First-principles data

Crystal; System; experiment; Theory; Lattice parameter c [Å]; ρ [g cm⁻³]; Mean nearest-neighbour (NN) spacing [Å]; Minimum distance from Ti to its nearest neighbors [Å]; Longest Ti–X distance (X = first-shell neighbor) [Å]; Strain along the (11-20) plane normal [%]
ilmenite-type O3TiZn; +1.2% (11-20) biaxial strain; "unstrained O3TiZn (R-3): density 5.16 g/cm³; unstrained O3TiZn (ilmenite, R-3): a = 5.08, c = 13.933 Å"; PBEsol; 13.99; 5.162; 1.899; 1.863; 2.093; -1.024